| compound | space group | case | method | result |
|---|---|---|---|---|
| VTi3Si4 | Pmmm | point defect Mn_Ti (site 2 of 3), 8.33% Mn doping | DFT (PBEsol) | mean density of states in a window of roughly ±0.4 eV centred on EF 0.674 states/eV per atom; spin polarization near the Fermi level 1.85 %; highest spin magnetic moment among all atomic sites 1.901 Bohr magnetons |
| HfMoPb2S4 | P-6m2 | neutral Mo vacancy, 32-atom cell | DFT (PBE) | mean density of states in a window of roughly ±0.4 eV centred on EF 0.523 states/eV per atom |
| rock-salt LaAs | - | neutral point defect V_As, 32 atoms/cell | DFT (PBE) | mean density of states in a window of roughly ±0.4 eV centred on EF 0.298 states/eV per atom |
| MnHf2 | Fd-3m | point defect Mg_Mn, 1/8 substitution | DFT (PBEsol) | mean density of states in a window of roughly ±0.4 eV centred on EF 0.985 states/eV per atom |
| MoTiSi4 | P2/c | - | DFT-LDA | mean density of states in a window of roughly ±0.4 eV centred on EF 0.400 states/eV per atom |
| Sc2AgNaTeSe3 | Pmmm | - | DFT-LDA | mean density of states in a window of roughly ±0.4 eV centred on EF 0.258 states/eV per atom |
| MoSi5C6 | Cm | point defect N_C (site 6 of 6), 1/18 substitution | DFT (PBEsol) | mean density of states in a window of roughly ±0.4 eV centred on EF 0.206 states/eV per atom |
| Hf2InC MAX phase | P63/mmc | - | DFT (PBE) | mean density of states in a window of roughly ±0.4 eV centred on EF 0.277 states/eV per atom |